WGeSi [I4mm, no. 107], (110) face, film thickness 4.6 Å by PBEsol -> mean distance to the nearest neighbour 2.530 Å, distance between the film's outermost nuclei 2.925 Å, shortest distance between two atoms 2.480 Å
GaIn2P2As [Imm2, no. 44], (010) face, film thickness 12.3 Å by PBEsol -> mean distance to the nearest neighbour 2.437 Å, distance between the film's outermost nuclei 10.51 Å, shortest distance between two atoms 2.358 Å
ordered CoGe0.4Si0.6 [P4/mmm, no. 123], (101) face, film thickness 10.8 Å by PBEsol -> mean distance to the nearest neighbour 2.312 Å, distance between the film's outermost nuclei 11.06 Å, shortest distance between two atoms 2.243 Å
W3SeS5, sheet by PBEsol -> mean distance to the nearest neighbour 2.412 Å, height between the outermost atoms 3.296 Å, lattice constant a 5.481 Å, mean distance from W to its 6 nearest neighbours 2.420 Å
trigonal Te, (0001) face, film thickness 9.9 Å by PBEsol -> mean distance to the nearest neighbour 2.797 Å, distance between the film's outermost nuclei 7.291 Å, shortest distance between two atoms 2.723 Å
ordered W0.5Mo0.5 [Cmmm, no. 65], (100) face, film thickness 7.9 Å by PBE -> mean distance to the nearest neighbour 2.664 Å, distance between the film's outermost nuclei 6.069 Å, shortest distance between two atoms 2.633 Å
AlTi [P-6m2, no. 187], (11-20) face, film thickness 8.6 Å by PBE -> mean distance to the nearest neighbour 2.742 Å, distance between the film's outermost nuclei 7.087 Å, shortest distance between two atoms 2.712 Å
NbO, (110)-oriented film, ~8 Å thick, outermost Nb replaced by Ru by PBEsol -> mean distance to the nearest neighbour 2.019 Å, height between the outermost atoms 5.796 Å
rutile-type WO2, (001) face, film thickness 5.4 Å by PBE -> mean distance to the nearest neighbour 1.912 Å, distance between the film's outermost nuclei 3.919 Å, shortest distance between two atoms 1.889 Å
Al2GaP2As [Imm2, no. 44], (010) face, film thickness 5.9 Å by r2SCAN -> mean distance to the nearest neighbour 2.363 Å, distance between the film's outermost nuclei 4.482 Å, shortest distance between two atoms 2.325 Å
NbTa2Ge6 [C222, no. 21], (001) face, film thickness 13.5 Å by PBEsol -> mean distance to the nearest neighbour 2.608 Å, distance between the film's outermost nuclei 11.63 Å, shortest distance between two atoms 2.558 Å
In2O3 [Pbcn, no. 60], (100) face, film thickness 4.0 Å by PBEsol -> mean distance to the nearest neighbour 2.096 Å, distance between the film's outermost nuclei 2.498 Å, shortest distance between two atoms 2.089 Å
Mn2Ba2OSe2F2 [I4/mmm, no. 139], (100) face, film thickness 4.2 Å by PBEsol -> mean distance to the nearest neighbour 2.405 Å, distance between the film's outermost nuclei 4.798 Å, shortest distance between two atoms 2.095 Å
MnCaSi [P4/nmm, no. 129], (100) face, film thickness 7.8 Å by PBEsol -> mean distance to the nearest neighbour 2.511 Å, distance between the film's outermost nuclei 6.230 Å, shortest distance between two atoms 2.268 Å
Al6P2As3Sb [Cm], (010) surface, 6.1 Å film by r2SCAN -> mean distance to the nearest neighbour 2.381 Å, distance between the film's outermost nuclei 4.508 Å, shortest distance between two atoms 2.299 Å
NiSi, (010)-oriented film, ~10 Å thick, outermost Ni replaced by Pt by PBEsol -> mean distance to the nearest neighbour 2.326 Å, height between the outermost atoms 8.343 Å, distance from a replaced site to the nearest atom of the rest of the film 2.341 Å
ZrPI [P3m1, no. 156], free-standing 2D crystal, 4-layer by PBE+D3(BJ) -> mean distance to the nearest neighbour 2.695 Å, height between the outermost atoms 22.20 Å, mean spacing of the layers 6.299 Å
LiCrSSe [R3m], (11-20) surface, 5.4 Å film by PBE -> mean distance to the nearest neighbour 2.380 Å, distance between the film's outermost nuclei 3.770 Å, shortest distance between two atoms 2.298 Å
NiAs-type TiS, (10-10) face, film thickness 8.3 Å by PBEsol -> mean distance to the nearest neighbour 2.376 Å, distance between the film's outermost nuclei 7.437 Å, shortest distance between two atoms 2.317 Å
Sn2Ni3Cu2 [C2/m, no. 12], (001) face, film thickness 14.5 Å by PBE -> mean distance to the nearest neighbour 2.459 Å, distance between the film's outermost nuclei 12.94 Å, shortest distance between two atoms 2.388 Å
Ti [P6/mmm], (10-10) surface, 14.5 Å film by PBE -> mean distance to the nearest neighbour 2.659 Å, distance between the film's outermost nuclei 12.90 Å, shortest distance between two atoms 2.580 Å
ZnRuB4 [Pmm2, no. 25], (110) face, film thickness 9.8 Å by PBE -> mean distance to the nearest neighbour 1.826 Å, distance between the film's outermost nuclei 8.088 Å, shortest distance between two atoms 1.621 Å
Zn2CdTe3 [P3m1, no. 156], (11-20) face, film thickness 8.9 Å by PBE -> mean distance to the nearest neighbour 2.667 Å, distance between the film's outermost nuclei 7.578 Å, shortest distance between two atoms 2.617 Å
InP, (110)-oriented film, ~10 Å thick, outermost P replaced by N by PBEsol -> mean distance to the nearest neighbour 2.326 Å, height between the outermost atoms 7.439 Å, distance from a replaced site to the nearest atom of the rest of the film 2.143 Å